DFT results

Crystal & System & Functional & Wiberg bond order (WBO) of the silicon–nitrogen bond to the leaving group & IAO charge on the central Si atom [e] & net atomic charge of the leaving N from IAO population analysis [e] \\
\hline
the fourth intermediate in the aqueous cleavage of the Si-N bond of Si(NH2)3-N(SiH3)2 (a cluster model of silicon nitride) by water (helped by H3PO4) & 3 further explicit waters, etchant at 1 mol/L, associative path; at this point: adduct & ωB97M-V/SMD//B3LYP-D4 & 0.62 & 1.71 & -1.32 \\